DFT results

When wurtzite Al0.67Sc0.33N with Zn on 18.8% of the cation sites and compensating vacancies on 6.25% of the N sites (stress-free, one quasi-random Al23Sc16Zn9N45 cell) is calculated with DFT (LDA), the ε_⊥(0) relative to c at fixed strain is 10.06 and the low-frequency dielectric constant for E ∥ c, clamped cell is 15.51.
When wurtzite Al0.67Sc0.33N with P on 4.17% of the anion sites (stress-free, one quasi-random Al32Sc16P2N46 cell) is calculated with DFT-PBEsol, the ε_⊥(0) relative to c at fixed strain is 10.49 and the low-frequency dielectric constant for E ∥ c, clamped cell is 13.84.
We ran DFT-PBEsol on wz-AlN with a cation-site Lu concentration of 8.33% ((0001) film at -2% biaxial strain, one quasi-random Al44Lu4N48 cell) (remark: not checked against measurements) and found that its ε_⊥(0) relative to c at fixed strain is 8.45 and its low-frequency dielectric constant for E ∥ c, clamped cell is 10.04.
When Ga/Gd co-substituted wurtzite AlN with cation-site fractions of 8.33% Ga and 8.33% Gd (stress-free, one quasi-random Al40Ga4Gd4N48 cell) is calculated with DFT-r2SCAN, the ε_⊥(0) relative to c at fixed strain is 8.81 and the low-frequency dielectric constant for E ∥ c, clamped cell is 10.27.
We ran DFT (LDA) on GaN in the wurtzite structure ((0001) film at -1% biaxial strain) (remark: not checked against measurements) and found that its ε_⊥(0) relative to c at fixed strain is 9.45 and its low-frequency dielectric constant for E ∥ c, clamped cell is 10.57.
We ran r2SCAN+rVV10 on wurtzite Al0.75Sc0.25N with Zn on 8.33% of the cation sites and Zr on 8.33% of the cation sites (stress-free, one quasi-random Al28Sc12Zr4Zn4N48 cell) and found that its ε_⊥(0) relative to c at fixed strain is 10.06 and its low-frequency dielectric constant for E ∥ c, clamped cell is 14.34.
We ran DFT (LDA) on wurtzite AlN with Mg on 18.8% of the cation sites and compensating vacancies on 6.25% of the N sites (stress-free, one quasi-random Al39Mg9N45 cell) and found that its ε_⊥(0) relative to c at fixed strain is 8.43 and its low-frequency dielectric constant for E ∥ c, clamped cell is 10.56.
When Zn/Hf co-substituted wurtzite Al0.67Sc0.33N with cation-site fractions of 4.17% Zn and 4.17% Hf (stress-free, one quasi-random Al28Sc16Hf2Zn2N48 cell) is calculated with DFT-PBEsol, the ε_⊥(0) relative to c at fixed strain is 10.31 and the low-frequency dielectric constant for E ∥ c, clamped cell is 15.10.
We ran r2SCAN+rVV10 on wz-ZnO with a cation-site Mg concentration of 8.33% (stress-free, one quasi-random Zn44Mg4O48 cell) (remark: not checked against measurements) and found that its ε_⊥(0) relative to c at fixed strain is 8.30 and its low-frequency dielectric constant for E ∥ c, clamped cell is 9.14.
We ran DFT (LDA) on wurtzite ZnO with Be on 8.33% of the cation sites ((0001) film at +1% biaxial strain, one quasi-random Zn44Be4O48 cell) (remark: not checked against measurements) and found that its ε_⊥(0) relative to c at fixed strain is 9.25 and its low-frequency dielectric constant for E ∥ c, clamped cell is 10.05.
When wurtzite AlN with Sc on 33.3% of the cation sites ((0001) film at +3% biaxial strain, one quasi-random Al32Sc16N48 cell) is calculated with r2SCAN+rVV10 (remark: not checked against measurements), the ε_⊥(0) relative to c at fixed strain is 9.89 and the low-frequency dielectric constant for E ∥ c, clamped cell is 16.32.
We ran DFT (LDA) on wz-Al0.75Sc0.25N with Zr and compensating vacancies on 6.25% and 2.08% of the cation lattice sites, respectively ((0001) film at +3% biaxial strain, one quasi-random Al32Sc12Zr3N48 cell) (remark: not checked against measurements; linear only in small fields) and found that its ε_⊥(0) relative to c at fixed strain is 10.46 and its low-frequency dielectric constant for E ∥ c, clamped cell is 20.27.
We ran r2SCAN+rVV10 on Zn/Si co-substituted wurtzite GaN with cation-site fractions of 16.7% Zn and 16.7% Si ((0001) film at +2% biaxial strain, one quasi-random Ga32Zn8Si8N48 cell) (remark: not checked against measurements) and found that its ε_⊥(0) relative to c at fixed strain is 10.75 and its low-frequency dielectric constant for E ∥ c, clamped cell is 11.09.
When wurtzite Al0.67Sc0.33N with Be on 6.25% of the cation sites and compensating vacancies on 2.08% of the N sites (stress-free, one quasi-random Al29Sc16Be3N47 cell) is calculated with DFT-PBEsol, the ε_⊥(0) relative to c at fixed strain is 10.54 and the low-frequency dielectric constant for E ∥ c, clamped cell is 14.51.
When wurtzite AlN with Yb on 25% of the cation sites (stress-free, one quasi-random Al36Yb12N48 cell) is calculated with DFT (LDA), the ε_⊥(0) relative to c at fixed strain is 9.43 and the low-frequency dielectric constant for E ∥ c, clamped cell is 12.13.
We ran DFT-HSE06 on wurtzite AlN with Sc on 16.7% of the cation sites, with the dopants confined to every second basal plane (stress-free, Al40Sc8N48 cell) and found that its ε_⊥(0) relative to c at fixed strain is 8.57 and its low-frequency dielectric constant for E ∥ c, clamped cell is 10.41.